DFT results

hydroxylated m-HfO2 (-111) with 2.3/nm² terminal OH and 2.3/nm² bridging OH, subsequently modified by adding HCl (6.1/nm²), recoil ejection of HCl from the surface, kick along the outward normal to the group HCl as a whole, which has no covalent bonds to the surface and whose Cl is outermost, 1.31 nm² cell at 0 K by r2SCAN+rVV10 on r2SCAN geometries (remark: not checked against measurements) -> ΔE for removal of neutral HCl to infinity (all atoms frozen) 0.52 eV
hydrogen-terminated silicon (111) surface (one H per topmost atom) after uptake of 1.7 HF per square nanometer, recoil ejection of Si(SiH)F2 from the surface, kick along the outward normal to the group Si(SiH)F2 as a whole, which has 3 Si-Si bonds to the surface and whose Si lies 2.98 Å below the highest atom, 1.15 nm² cell at 0 K by HSE06 on r2SCAN geometries (remark: the same calculation in r2SCAN missed its lab check on differences between elements' cohesive energies) -> ΔE for removal of neutral Si(SiH)F2 to infinity (all atoms frozen) 7.18 eV
initially bare TiN(100) surface with N replaced by 2 O (8.4 per nm²), recoil ejection of Ti from the surface, kick along the outward normal to the Ti atom, which has 4 Ti-O bonds to the surface and lies 0.61 Å below the highest atom, 0.71 nm² cell at 0 K by RPBE on r2SCAN geometries (remark: not checked against measurements; the free atom's calculated spin isn't the real one's) -> unrelaxed removal energy of neutral Ti (all atoms fixed) 13.82 eV
initially clean Cu(110) with 11.2 N atoms added per nm², recoil ejection of N from the surface, kick along the outward normal to the N atom, which has 4 N-Cu bonds to the surface and is outermost, 0.72 nm² cell at 0 K by r2SCAN+rVV10 on r2SCAN geometries (remark: the same calculation in r2SCAN missed its lab check on differences between elements' cohesive energies) -> unrelaxed removal energy of neutral N (all atoms fixed) 5.64 eV
rearranged form of amorphous InGaZnO4 with OH, then modified (added HF: 3.4 per nm²), recoil ejection of ZnF from the surface, kick along the outward normal to the group ZnF as a whole with ligands that it shared with its neighbours, which has 3 Zn-O and 1 F-Zn bonds to the surface and whose Zn lies 1.29 Å below the highest atom, 1.16 nm² cell at 0 K by r2SCAN+rVV10 on r2SCAN geometries (remark: not checked against measurements; a learned potential made the glass) -> ΔE for removal of neutral ZnF to infinity (all atoms frozen) 8.08 eV